DFT results

When Ca₂NF (calcium nitride fluoride) (Fd3̄m, #227) is calculated with GW (G0W0 from r²SCAN), the calculated bandgap energy is 3.58 eV.

We ran HSE06 on Li₂ZnGe (F4̄3m, #216) and found that its calculated lowest direct bandgap is 1.32 eV.

When K₂TeSe₃ (Pnma, #62) is calculated with r²SCAN+rVV10, the calculated bandgap energy is 1.22 eV.

When LuGaF₆ (R3̄, #148) (gap: HSE06, wavelength: 589, thickness: 500) is calculated with an independent-particle absorption spectrum (r²SCAN, shifted to HSE06's gap), the calculated energy of the absorption threshold above the fundamental gap is 0.14 eV, the polarization anisotropy of the absorption onset is 0.01 eV, the abs. coeff. (589 nm) is 0.00 per μm, the photovoltaic efficiency limit for an absorber thickness of 500 nm is 0.0 %, the n(589 nm) is 1.43 and the double refraction for 589 nm light is 0.001.